r2SCAN meta-GGA run on melilite-type Sr₂ZnGe₂OS₆ finished: shear modulus (Hill average) = 25.50 GPa, Young's modulus (Hill average) = 65.28 GPa, elastic constant C11 = 88.88 GPa, elastic constant C12 = 38.01 GPa, elastic constant C13 = 26.52 GPa, elastic constant C33 = 86.38 GPa
HSE06 hybrid DFT run on rhombohedral Sr₂RhZn in R3m finished: density of states within about 0.4 eV of the Fermi level = 0.514 states/eV per atom
r2SCAN+D3(BJ) run on rhombohedral Sc₈C₃NS₃ in R3̄m, neutral C on the S site (C_{S}), 30-atom cell, from the pure elements finished: formation energy = 4.21 eV
HSEsol run on InSiTe₃, isolated sheet finished: electron affinity = 4.32 eV
BEEF-vdW run on Ba4S3O in P-43m finished: formation energy = -2.14 eV per atom
HSE06+D3(BJ) run on monoclinic TaSn₃S₄Se₄ in P2/m, substitutional I on the Se site (I_{Se}) (next to 3 Sn), 1 in 8 finished: substitution energy = 0.18 eV
HSE12 run on orthorhombic BeZn₂Te₃ (1 0 0) in Imm2, 6.3 Å film finished: ionization energy = 5.97 eV
HSE06 hybrid DFT run on monoclinic PtAu₃In₂ (1 0 0) in C2/m, 6.3 Å film finished: calculated band gap = 0.00 eV
DFT (PBEsol) run on CaMgB8 in Pmn21 finished: formation energy = -0.23 eV per atom
DFT-LDA run on CaInF₆, slab cut parallel to the (001) plane, about 13 Å thick finished: density of states within about 0.2 eV of the Fermi level = 1.899 states/eV per atom
r2SCAN+D3(BJ) run on ZrSn3S8 in P-3m1, P substituting for S (site 4 of 4), 1 in 24 finished: net spin moment of the cell = 1 μB, largest spin moment on one atom = 0.303 μB
HSE06+D3(BJ) run on trigonal BiTe (bismuth monotelluride) in P3̄m1, substitutional Y on the Bi site (Y_{Bi}) (site 3 of 3), 1 in 18 (remark: doubtful: it includes the strain energy of another functional's geometry) finished: substitution energy = -0.80 eV
N12 run on tetragonal Hf₂Pt₂InSb in I4̄2d finished: hole mass (harmonic mean over directions) = 0.500 m_e
r2SCANh run on tetragonal Cs₂PdCl₄ (caesium tetrachloropalladate(II)) in P4/mmm, substitutional Rb on the Cs site (Rb_{Cs}), 25% Rb finished: calculated widest gap near the Fermi level = 2.938 eV, calculated gap between filled and empty levels = 2.938 eV
DFT (PBEsol) run on SnGe13 in Imm2, neutral Ge vacancy (site 2 of 7), 28-atom cell, Ge-rich finished: formation energy = 1.59 eV
DFT (PBEsol) run on LaAg₂Zn₂, slab cut parallel to the (100) plane, about 8 Å thick (on the ordered crystal's own axes) finished: work function = 3.64 eV